Simulation summary

formula; system; functional; remark; harmonic freq. (intensity-weighted avg.) [cm-1]
amorphous SiO2 with 4.1 OH per nm²; "band of the Si-O stretch of O bonded to C and Si (mixed with the symmetric Si-O stretch of O bonded to two Si; O-C stretch of CH3 bonded to O; 2 modes per cell) at the reacting site after the step O-H* + Si(nPr)(OMe)3 → O-Si(OMe)3* + C3H8, 1.5 nm² cell"; DFT-PBEsol; "such values missed their lab check in r2SCAN+rVV10; one small patch, and a learned potential made the glass; the product may have lower forms"; 792